Simulation summary

HfRu2In (P4/mmm), neutral Hf vacancy, 32-atom cell
functional: PBEsol
density of states N(E) averaged over approximately E$_{F}$ ± 0.4 eV: 0.876 states/eV per atom

tetragonal YAuBi$_{2}$ (P4/mmm), Bi-site Pb, 1 in 16
functional: HISS
density of states N(E) averaged over approximately E$_{F}$ ± 0.4 eV: 0.396 states/eV per atom